First-principles data

[HSE06 hybrid DFT] RuMoNb3 (Cmcm), (001) surface, 9.0 Å film: calculated VBM–CBM gap = 0.00 eV
[HSE06 hybrid DFT] Hf4ScN5 (C2/m), N-site O (O_{N}) (site 1 of 3), 1 in 15: near-Fermi-level density of states (DOS, window half-width ≈ 0.4 eV) = 0.250 states/eV per atom
[optPBE-vdW] Ga6Ni6Hf (C2/m): near-Fermi-level density of states (DOS, window half-width ≈ 0.4 eV) = 0.601 states/eV per atom
[vdW-DF2] MgMn2Cl6 (C2/m), sheet, 1 layer (remark: not the ground state): largest local magnetic moment (spin contribution) = 4.453 μ_B
[DFT-LDA] Cu6Ag (Immm), (100) surface, 5.3 Å film (remark: doubtful: it includes the strain energy of another functional's geometry): γ_surf = 2.29 J m⁻²
[SCAN+rVV10] Ag5Zr (C2/m), (100) surface, 13.1 Å film: near-Fermi-level density of states (DOS, window half-width ≈ 0.2 eV) = 0.521 states/eV per atom
[DFT (PBEsol)] K2NiF4-type RuSr2O4, Ru-site Rh (Rh_{Ru}), 1 in 5: near-Fermi-level density of states (DOS, window half-width ≈ 0.4 eV) = 0.451 states/eV per atom, spin polarization near the Fermi level = 1.03 %, net spin magnetisation per cell = 1.822 μ_B, largest local magnetic moment (spin contribution) = 0.234 μ_B
[PET-OMat-S (machine-learned potential)] InCuNi2 (I-4m2): heat of formation = -0.02 eV per atom
[r2SCAN meta-GGA] TaRh2Al (I4/mmm), neutral Al-on-Rh antisite, 32-atom cell, from the pure elements: formation enthalpy = 1.86 eV
[HSE06 hybrid DFT] CuScBaSe3 (P2_1/m): calculated direct gap Eg,dir = 1.314 eV
[r2SCAN meta-GGA] V5KS8 (C2/m), neutral S monovacancy (v_{S}) (site 1 of 4), 28-atom cell, from the pure elements: formation enthalpy = 2.74 eV
[HSE06 hybrid DFT] GaTi2 (Cmcm), Ti-site Hf (Hf_{Ti}) (next to 4 Ga and 8 Ti), 1 in 24: near-Fermi-level density of states (DOS, window half-width ≈ 0.4 eV) = 0.579 states/eV per atom
[HSE06 hybrid DFT] scheelite HfGeO4, Hf-site Ru (Ru_{Hf}), 25% Ru: calculated maximum gap around the Fermi energy = 2.228 eV, calculated gap between the highest occupied and lowest unoccupied levels = 2.228 eV, net spin magnetisation per cell = 2 μ_B
[TM] Sn3Pd2Mg8 (Cmmm), neutral Mg monovacancy (V_{Mg}) (7-fold site), 26-atom cell, from the pure elements (remark: doubtful: it includes the strain energy of another functional's geometry): formation enthalpy = 1.42 eV
[r2SCAN meta-GGA] Zn2Ba2O2SeTe (P3m1), Se-site I (I_{Se}), 1 in 4: substitutional energy = 1.56 eV
[HSE06 hybrid DFT] Au3Sb2 (P-3m1), (11-20) surface, 9.9 Å film: calculated VBM–CBM gap = 0.00 eV
[r²SCAN+SOC] In7GaAs4Sb4 (Pm), Si substituting for As (site 1 of 4), 1 in 8 (remark: doubtful: it includes the strain energy of another functional's geometry): substitutional energy = 1.23 eV
[r2SCAN meta-GGA] VPt3 (Pm-3m), Zr substituting for Pt, 1 in 24 (remark: doubtful: it includes the strain energy of another functional's geometry): substitutional energy = -1.04 eV
[r2SCAN meta-GGA] IrCoNiAl3 (Amm2), (010) surface, 6.2 Å film: net spin moment = 0.23 μ_B/atom
[HSE06 hybrid DFT] Ba3Se2Po (P-3m1), (10-10) surface, 12.3 Å film: E_vac − E_CBM = 2.48 eV
[r2SCAN meta-GGA] cubic FeBaO3, Ba-site K (K_{Ba}), 1 in 8 (remark: doubtful): substitutional energy = 4.30 eV
[HSE06 hybrid DFT] orthorhombic InS, In-site Bi (Bi_{In}), 12.5% Bi: calculated gap between the highest occupied and lowest unoccupied levels = 0.000 eV
[r2SCAN meta-GGA] WTaN2 (Cmc2_1): a = 5.746 Å, b-axis length = 5.795 Å, unit cell dimension c = 5.029 Å
[DFT (PBEsol)] Pd9Y2La (P4/mmm), neutral N interstitial defect (N_{i}), 24-atom cell, from the pure elements: formation enthalpy = 1.31 eV